First-principles data

Within GGA-PBEsol, the (10-10) surface of wurtzite ZnSe (space group P63mc) (13.8 Å film) is found to have an ionization energy of 5.65 eV. When ZnSe (phase not stated) is measured, the ionisation energy is 6.82 eV (photothreshold). Within TPSS, NbMoSSe₃ (space group P3m1) (remark: doubtful) is found to have a DOS within ~0.4 eV of EF of 0.413 states/eV per atom. Within GGA-PBE, Si₃Ge₂Sn (space group Imm2) (remark: doubtful: the gap is so narrow that the bands may be inverted) is found to have a me* of 0.27 mₑ. A neutral P vacancy in Ga3AlPAs3 (space group R3m) (32-atom cell, from the pure elements) was studied in PET-MAD-S 1.6 (machine-learned potential), where its E_f equals 3.69 eV. Within PBE+D3(BJ), BiInSb2Te6 (space group Cm) is found to have an a-axis length of 20.00 Å, a unit cell dimension b of 4.306 Å, a lattice parameter c of 7.429 Å, a crystal density of 6.976 g/cm3, a mean nearest-neighbour (NN) spacing of 3.012 Å and a conventional unit cell angle β of 97.42 °. Te on the Cl site (Te_Cl) in ordered KI₀.₇₅Cl₀.₂₅ (space group Pm3̄m) (1 in 4) was studied in GGA-PBE, where its net spin magnetic moment per cell equals 1 μB and its maximum local spin moment equals 0.416 μB. A (112̄0)-oriented surface of strontium copper antimonide SrCuSb (space group P6₃/mmc) (6.7 Å film) was studied in GGA-PBE, where its conduction band minimum below the vacuum level equals 3.51 eV. A two-dimensional structure of Hf₃S₃Te₂Se (space group P31m) (1 layer) was studied in PBE+D3(BJ), where its conduction band minimum below the vacuum level equals 4.73 eV. Within RPBE, intermetallic AgInBi (space group Imm2) (remark: doubtful: it includes the strain energy of another functional's geometry) is found to have a ΔHf of 0.13 eV/atom. Within GGA-PBEsol, a rock-salt ScP(110) slab (space group Fm3̄m) (9.3 Å film) is found to have a DOS within ~0.2 eV of EF of 0.334 states/eV per atom. Within r²SCAN, an orthorhombic CaCl₂(001) slab (space group Pnnm) (8.2 Å film) is found to have a conduction band minimum below the vacuum level of 1.58 eV. A sheet of Al2SeS (space group R3m) (3 layers) was studied in r²SCAN+D4, where its ionization energy equals 5.92 eV. Within LDA (VWN), a sheet of ZrSnTe4 (space group P2/m) (1 layer) is found to have a DOS within ~0.2 eV of EF of 0.368 states/eV per atom. A (112̄0)-oriented surface of titanium tantalum carbide TiTaC₂ (space group R3̄m) (7.7 Å film) was studied in GGA-PBE (remark: doubtful: it includes the strain energy of another functional's geometry), where its specific surface energy equals 3.59 J/m^2. Within PET-MAD-S 1.6 (machine-learned potential), a neutral N vacancy in InGaNAs (space group R3m) (under -1% of biaxial strain in the (0001) plane (on the ordered crystal's own axes), 28-atom cell, from the pure elements) is found to have an E_f of 1.42 eV. CuVSSe (space group Pmm2) was studied in GGA-PBEsol, where its bulk elastic modulus equals 84 GPa. Within LDA, a neutral In antisite on the Al site (In_Al) in indium aluminum antimonide InAl₂Sb₃ (space group I4̄m2) (30-atom cell) is found to have a computed maximum bandgap in the neighbourhood of the Fermi energy of 0.612 eV and a computed gap between the highest occupied and lowest unoccupied levels of 0.612 eV. Within HSE06, the barium strontium titanium oxide BaSrTi₂O₆ (space group P4mm) is found to have a computed maximum bandgap in the neighbourhood of the Fermi energy of 3.219 eV and a computed gap between the highest occupied and lowest unoccupied levels of 3.219 eV. Experimentally, Ba0.5Sr0.5TiO3 (alloy, Pm-3m) has an optical gap of 3.96 eV (film). KAuCl4 (space group P21/c) was studied in GGA-PBE, where its computed maximum bandgap in the neighbourhood of the Fermi energy equals 2.500 eV and its computed gap between the highest occupied and lowest unoccupied levels equals 1.482 eV. A (100)-oriented surface of manganese vanadium oxide MnVO₄ (space group Cmmm) (6.4 Å film) was studied in GGA-PBE, where its mean nearest-neighbour (NN) spacing equals 1.822 Å, its film thickness measured between the outermost atomic centers equals 5.918 Å and its minimum atomic pair distance r_min equals 1.734 Å. Within GGA-PBEsol, a (001)-oriented surface of cobalt nickel arsenide CoNiAs₂ (space group Pnnm) (5.4 Å film) is found to have a vacuum work function of 4.95 eV. Ga on the W site (Ga_W) in tantalum tungsten telluride TaWTe₄ (space group P6̄m2) (1 in 4) was studied in rev-vdW-DF2, where its a-axis length equals 3.702 Å, its lattice parameter c equals 13.33 Å, its avg. dopant–NN distance (6 neighbors) equals 2.819 Å and its volume change per atom equals -0.380 %. Within GGA-PBEsol, the lithium zirconium iridium boride Li₃Zr₂Ir₃B (space group R3m) is found to have an a-axis length of 5.685 Å and a lattice parameter c of 13.26 Å. P on the Te site (P_Te) in 1T-PtTe₂ (1 in 18) was studied in GGA-PBEsol, where its substitution energy equals 0.47 eV.